CdZn4SeTe4 (space group No. 8), silver dopant on a cadmium site, substituted fraction x = 1/5 by N12 (remark: doubtful: it includes the strain energy of another functional's geometry) => substitution energy 1.28 eV
Ni3Se4O10Cl2 (space group No. 12), antimony dopant on a selenium site, substituted fraction x = 1/8 by r²SCAN (remark: not the ground state) => substitution energy -0.28 eV
FeMnAl2 (space group P4/mmm), Zn substituting for Fe, 1 in 8 by MACE-MPA-0 (machine-learned potential) => substitution energy 0.84 eV
V7Co (space group Im-3m), Zr substituting for V (next to 8 V), 1 in 28 by r2SCAN+rVV10 => substitution energy 1.47 eV
YB6 (space group No. 221), antimony dopant on an yttrium site, substituted fraction x = 1/8 by PET-OMat-S (machine-learned potential) => substitution energy 6.39 eV
Cu2RhSe4 (space group No. 10), chlorine dopant on a selenium site (next to 2 Cu and 2 Rh), substituted fraction x = 1/16 by HSE => substitution energy -0.58 eV
AsSBr (space group No. 11), germanium dopant on an arsenic site, substituted fraction x = 1/8 by HSE06+D3(BJ) (remark: doubtful: it includes the strain energy of another functional's geometry) => substitution energy 0.08 eV
AgAlO2 (space group P63/mmc), Cu substituting for Ag, 1 in 8 by HSE (remark: doubtful: it includes the strain energy of another functional's geometry) => substitution energy -0.47 eV
Hf2Ge (space group No. 140), manganese dopant on a germanium site, substituted fraction x = 1/8 by r²SCAN (remark: doubtful: it includes the strain energy of another functional's geometry) => substitution energy 2.82 eV
Zr3S5Se (space group No. 1), bromine dopant on a selenium site, substituted fraction x = 1/4 by HSE06+D3(BJ) (remark: doubtful: it includes the strain energy of another functional's geometry) => substitution energy -0.25 eV
SiO2 (space group No. 40), hydrogen dopant on an oxygen site (site 1 of 3), substituted fraction x = 1/32 by GGA-PBEsol => substitution energy 6.71 eV
KYSiS4 (space group No. 4), barium dopant on an yttrium site, substituted fraction x = 1/4 by r²SCAN => substitution energy 2.33 eV